## Be + Os system (two neutral atoms in free space), zero of energy at infinitely separated atoms, lowest electronic state obtained
scalar-relativistic LDA results
remark: not checked against measurements
interaction potential at an internuclear distance of 0.45 Å: 657.9 eV
interaction potential at an internuclear distance of 0.5 Å: 478.5 eV
interaction potential at an internuclear distance of 0.6 Å: 266.8 eV

## orthorhombic LaNiSi₂ (Cmcm), at the r2SCAN equilibrium geometry, lattice constants ordered c < a < b
r2SCAN + spin-orbit coupling results
average carrier speed at the Fermi level: 5.78 ×10⁵ m/s

## aqueous [CoBr(H2O)5]⁺, octahedral, quartet
B3LYP-D4/C-PCM with no outer waters results
bond length d(Co-Br): 2.541 angstrom
minimum Co–O(H2O) bond distance: 2.134 angstrom
maximum Co–O(water) bond length: 2.151 angstrom

## N₂O on clean Si(100)-p(2×2) with buckled dimers, associative (non-dissociative) adsorption at 0.85 nm⁻²
ωB97M-V//r2SCAN+rVV10 results
remark: the same calculation in r2SCAN+rVV10 missed its lab check; at best metastable, as a reacted form is lower in r2SCAN+rVV10
energy of adsorption, negative when adsorption is favorable: -1.18 eV

## amorphous SiO₂ with 4.1 OH/nm², MoO2Cl2 adsorbed on a full inhibitor layer of ethanol (bound by EtOH + OH* → C2H5O* + H2O; 3.4 per nm²), less one molecule per cell,, simulation cell cross-section 1.45 nm²
transition-state theory on ωB97M-V//r2SCAN+rVV10 results
remark: not checked against measurements; one patch of a glass that a learned potential made; the slab has a lower form; with estimated vibrations
activation energy of non-dissociative desorption at 400 °C (Arrhenius): 0.70 eV
log10 of the molecular desorption rate constant in s⁻¹ at 250 °C: 10.7
log10 of the molecular desorption rate constant in s⁻¹ at 400 °C: 12.2
log10 of the molecular desorption rate constant in s⁻¹ at 550 °C: 13.1

## dissociative electron attachment to gas-phase CdH yielding H⁻ and Cd
B2GP-PLYP-D3(BJ)//ωB97X-D3(BJ) results
remark: not checked against measurements
0 K thermochemical threshold energy: 0.11 eV

## hydroxylated monoclinic ZrO₂(1̄11) surface (4.5 bridging OH/nm²), surface O atom (bonded to H, O and Zr; donating an H bond to F; 0.2 Å above the adsorbate-free surface's top heavy atom) beside reacted F2 (split into 2 × F (on Zr)), adsorbate coverage of 0.75 per nm²
r2SCAN on r2SCAN+rVV10 geometries results
remark: other products may be lower
Bader charge on O in the ground state: -0.71 e

## the reaction CoCl2* + SiCl3* → CoCl* + SiCl4* on Co/Si-terminated CoSi(100)
rev-vdW-DF2 results
remark: this method puts whole depositions too far uphill
reaction energy with each species adsorbed separately: 1.71 eV

## La + Lu system (two neutral atoms in free space), CM-frame energies, classical scattering off the repulsive wall of the lowest electronic state found
scalar-relativistic ωB97M-V results
remark: not checked against measurements
momentum transfer cross-section σmt at a collision energy of 100 eV: 5.64 Å²
momentum transfer cross-section σmt at a collision energy of 300 eV: 3.65 Å²
momentum transfer cross-section σmt at a collision energy of 1000 eV: 2.10 Å²
momentum transfer cross-section σmt at a collision energy of 3000 eV: 1.19 Å²

## the gas-phase reaction BBr3(NMe3) → BBr3 + NMe3
a collision-limit estimate on PBE0-D3(BJ) results
remark: not checked against measurements
log10 of an upper bound on the high-pressure rate constant in s⁻¹ at 200 °C: 4.6
log10 of an upper bound on the high-pressure rate constant in s⁻¹ at 300 °C: 7.1
log10 of an upper bound on the high-pressure rate constant in s⁻¹ at 400 °C: 8.9

## a-In₂O₃, O atom (of a hydroxyl; neighbours In at 2.19 Å (which has 5 O), In at 2.34 Å (6 O), In at 2.37 Å (6 O); H at 0.992 Å; 0.99 Å from the defect) at interstitial H (charge -1; as a hydroxyl; nearest metals In at 2.6 Å, In at 2.7 Å, In at 3.0 Å, In at 3.2 Å and In at 3.2 Å)
LAK ΔSCF on r2SCAN geometries results
remark: a learned potential made the glass; it may ionize in a larger cell; metals trap two of the electrons, and in HSE06 such forms are almost never as stable as charge +1; includes a lasting rearrangement of the glass; without the cell's charged background, about 0.2 eV higher per unit of positive charge
EB(O 1s) − ⟨EB(O 1s, defect-free film)⟩: 1.69 eV

## bare Co(0001), ordered monolayer of the phosphonic acid C12H27O3P (R-PO(OH)2 → RPO3H* + ½ H2, R = dodecyl), 3.81 molecules per nm², 1 per cell
optB88-vdW on rev-vdW-DF2 geometries results
remark: not checked against measurements
reaction energy per molecule relative to the uncoated surface and gas-phase molecules (negative = favorable): -3.07 eV